Calculated properties

SbSe (P-3m1), Cl_Se center (site 3 of 3), 1/24 substitution
functional: HSE06+D3(BJ)
calculated energy gap between occupied and unoccupied states: 0.000 eV

RbH4VO2F4 (C2/c), neutral F vacancy (site 1 of 2), 24-atom cell
functional: HSE06 hybrid DFT
calculated energy gap between occupied and unoccupied states: 0.962 eV
total magnetization of the cell: 5 μ_B
maximum spin magnetic moment on a single atom: 2.696 μ_B

ZrSe3 (P21/m), Zn substituting for Se (site 2 of 3), 1 in 24
functional: r2SCAN meta-GGA
calculated energy gap between occupied and unoccupied states: 0.000 eV

CdHgSSe (P3m1)
functional: r2SCAN+rVV10
calculated energy gap between occupied and unoccupied states: 0.023 eV

In7P2Sb5 (Cm), neutral In vacancy (site 7 of 7), 42-atom cell
functional: r2SCAN+rVV10
calculated energy gap between occupied and unoccupied states: 0.000 eV

stannite Cu2HgSiTe4 (I-42m), Pb_Hg center, 1/4 substitution
functional: HSE06 hybrid DFT
calculated energy gap between occupied and unoccupied states: 0.000 eV

In2Al4N5As (P3m1), Pb substituting for In (site 2 of 2), 1 in 8
functional: HSE06 hybrid DFT
calculated energy gap between occupied and unoccupied states: 0.000 eV

2H-tungsten(IV) sulfide (P63/mmc), Pb_W center, 1/8 substitution
functional: r2SCAN+rVV10
remark: doubtful: the moment doesn't fit the electron count, so bands are partly filled on this k-mesh
calculated energy gap between occupied and unoccupied states: 0.000 eV

NaCaClBr2 (Cmcm), Te substituting for Br, 1 in 12
functional: SCAN0
calculated energy gap between occupied and unoccupied states: 3.055 eV
total magnetization of the cell: 1 μ_B
maximum spin magnetic moment on a single atom: 0.594 μ_B

copper zinc tin selenide (Cu2ZnSnSe4) (I-42m)
functional: HSE06 hybrid DFT
calculated energy gap between occupied and unoccupied states: 0.715 eV

Ga6P5Sb (P3m1), V_Sb^0 center, 48-atom simulation cell
functional: WC
calculated energy gap between occupied and unoccupied states: 0.000 eV

LiO6RuSc2 (P21/c), Li_Ru^0 center, 40-atom simulation cell
functional: r2SCAN meta-GGA
remark: not the ground state
calculated energy gap between occupied and unoccupied states: 0.026 eV

MgAgAs-type GePtTi, Te_Ge center, doped with 25% tellurium
functional: HSE06 hybrid DFT
calculated energy gap between occupied and unoccupied states: 0.000 eV
total magnetization of the cell: 1.994 μ_B
maximum spin magnetic moment on a single atom: 0.650 μ_B

B2CaGeO6 (R-3), Cr_Ge center, 1/4 substitution
functional: PBEsol+U+SOC
calculated energy gap between occupied and unoccupied states: 1.257 eV

GeO8SnZn4 (C2/m), Sn_Zn^0 center (6-fold site), 28-atom simulation cell
functional: TPSSh
calculated energy gap between occupied and unoccupied states: 0.969 eV

Hg2S6TeZn5 (R3m), F_S center (site 2 of 6), 1/18 substitution
functional: HSE06 hybrid DFT
calculated energy gap between occupied and unoccupied states: 0.000 eV